Simulation summary

Q: What does HSE06 ΔSCF give for a Si atom (bonded to 2 O at 1.67 Å, 1 B at 1.95 Å and 1 Si at 2.39 Å; bonded to the added B; 0.4 Å into the amorphous SiO2 from the interface) at a Si dangling bond (backed by three Si, a centre of the Pb family) with B in place of the Si (charge -1; spin moment 1 μB; 1.1 Å into the Si from the interface) in a stack of model 3 of the SiO2/Si(001) interface (remark: atoms' shifts narrowly missed their lab check; one small model of the interface; the mean of any spin-split line; the frozen core made Si's shifts 12% too large in test molecules; includes this model's interface dipole)?
A: The Si 2p binding energy minus its mean over interior atoms of the silicon without the defect is 1.02 eV.